Computed values

Formula, Symmetry, Case, Functional, Average volume per atom [Å³ per atom]
AlF9H3Y, "R3, rhombohedral", -, DFT-r2SCAN, 12.0
sodalite-type B3BaC3, -, -, DFT-PBE, 8.9
Cu3S2Tl, "P6_3/mmc, hexagonal", -, DFT-HSE06, 27.0
B3MoP5, "P3m1, trigonal", without spin polarization, DFT-r2SCAN, 13.2
CuGeLi2, "P4/nmm, tetragonal", -, DFT-r2SCAN, 13.4
BiCo2Y6, "Immm, orthorhombic", -, r2SCAN+rVV10, 26.0
F4MnPd, "Pmn2_1, orthorhombic", -, r2SCAN+U, 13.6
Fe2CrO3F3, R-3, -, r2SCAN+U, 11.6